First-principles data

According to DFT-r2SCAN, WNi12Ga3 in P4/mmm has an electronic density of states N(E$_{F}$) with SO coupling of 0.36 per eV per atom.
According to DFT-r2SCAN, In$_{5}$Ga$_{5}$Bi in P-6m2 has an electronic density of states N(E$_{F}$) with SO coupling of 0.30 per eV per atom.
According to DFT-r2SCAN, ErCuSb$_{2}$ in P4/nmm has an electronic density of states N(E$_{F}$) with SO coupling of 0.31 per eV per atom.
At the DFT-r2SCAN level, Ag$_{2}$Au$_{2}$Ge in C2/m shows an electronic density of states N(E$_{F}$) with SO coupling of 0.27 per eV per atom.